Computed values

r²SCAN predicts that tetragonal K$_{3}$O$_{3}$N in I4cm has a formation enthalpy of -1.07 eV per atom.